Calculated properties

| Crystal | Symmetry | System | Method | Result |
|---|---|---|---|---|
| Y6CP2S3 | C2/m | +3% shear strain between [100] and [010] | GGA-PBEsol | mean density of states in a window of roughly ±0.4 eV centred on E_F 0.248 states/eV per atom; total energy per atom referenced to zero strain 3.051 meV/atom; shear stress τ 1.601 GPa |
| gamma-GeTe | Pnma | at 4 GPa | LAK | mean density of states in a window of roughly ±0.4 eV centred on E_F 0.207 states/eV per atom |
| monoclinic Ag3Au8 | C2/m | -3% biaxial strain parallel to (001) | OFR2 | mean density of states in a window of roughly ±0.4 eV centred on E_F 0.264 states/eV per atom |
| trigonal Cu5Ni7 | P3m1 | - | GGA-PBEsol | mean density of states in a window of roughly ±0.4 eV centred on E_F 1.133 states/eV per atom; spin polarisation of the electronic states near the Fermi level -42.46 %; largest on-site spin moment 0.648 Bohr magnetons |